Calculated properties

Q: What does PBE+D3 give for MgCl2 (space group P42/mnm) (-1% biaxial strain in the (001) plane)?
A: The average electron effective mass is 0.35 m₀.

Task: estimate the PBEsol result for AlCdInO4 (space group #160) (at 7.5 GPa).
Answer: average electron effective mass 0.24 m₀

Q: What does LDA give for Ge2Sc2Se5 (space group #164)?
A: The average electron effective mass is 0.22 m₀.

Task: estimate the revTPSS result for ordered MoS0.25Se1.25Te0.5 (space group #6) (remark: doubtful).
Answer: average electron effective mass 0.53 m₀

Task: estimate the vdW-DF2 result for MoO9W2 (space group #65) (-0.75% uniaxial strain along [010]) (remark: doubtful: the gap is so narrow that the bands may be inverted).
Answer: average electron effective mass 0.23 m₀

Q: What does vdW-DF2 give for Na2O2Pb (space group #15) (on the lattice of Ag2PbO2)?
A: The average electron effective mass is 0.65 m₀.

Task: estimate the r²SCAN result for InN6Sc4Y (space group #12) (+2.4% biaxial strain in the (001) plane, other dimensions held) (remark: doubtful).
Answer: average electron effective mass 0.42 m₀

Q: What does LDA give for Al3AsSb2 (space group #119)?
A: The average electron effective mass is 0.10 m₀.

Task: estimate the PBEsol result for CaF2HfO2 (space group #160).
Answer: average electron effective mass 1.64 m₀

Q: What does optB86b-vdW give for Cd2Cl6Zn (space group #12)?
A: The average electron effective mass is 0.37 m₀.

Task: estimate the PBEsol result for GeN4Si2 (space group #11).
Answer: average electron effective mass 0.42 m₀

Q: What does r2SCAN+rVV10 give for barium monoferrite (BaFe2S4) (+2.4% biaxial strain in the (001) plane, other dimensions held) (remark: doubtful)?
A: The average electron effective mass is 2.86 m₀.

Task: estimate the r²SCAN result for ordered Sn0.25Ge0.25Si0.5O2 (space group #35).
Answer: average electron effective mass 0.33 m₀

Q: What does mBJ give for SrPbZr2O6 (space group I-42m) (+3% biaxial strain in the (001) plane, other dimensions held) (remark: doubtful)?
A: The average electron effective mass is 0.79 m₀.

Q: What does LAK give for a two-dimensional (2D) nanosheet of Bi2SSeTe?
A: The average electron effective mass is 0.13 m₀.

Task: estimate the r²SCAN result for ordered Si2.5Ge0.5N4 (space group #9) (+2% biaxial strain in the (001) plane).
Answer: average electron effective mass 0.47 m₀

Q: What does PBEsol give for AuSSbSe (space group #160) (at 4 GPa) (remark: doubtful: the gap is so narrow that the bands may be inverted)?
A: The average electron effective mass is 0.23 m₀.

Q: What does PBEsol give for InN3Sc2 (space group #164)?
A: The average electron effective mass is 0.33 m₀.

Q: What does PBE give for Na5LiS6 (space group Amm2) (-1.5% biaxial strain in the (001) plane)?
A: The average electron effective mass is 0.35 m₀.

Task: estimate the PBE result for AlInO3 (space group #146).
Answer: average electron effective mass 0.30 m₀

Q: What does PBE give for NaLaTi2O6 (space group Amm2) (+5.4% shear strain between [010] and [001])?
A: The average electron effective mass is 0.84 m₀.

Task: estimate the MS2 result for NbO6Pb2Sc (space group #38) (-1% biaxial strain in the (001) plane) (remark: doubtful).
Answer: average electron effective mass 0.35 m₀

Q: What does r²SCAN give for anatase HfO2 (space group I41/amd)?
A: The average electron effective mass is 0.63 m₀.

Q: What does GFN1-xTB (tight binding) give for ordered Zr0.25Ti0.75O2 (space group #8) (+0.8% biaxial strain in the (100) plane) (remark: doubtful)?
A: The average electron effective mass is 3.23 m₀.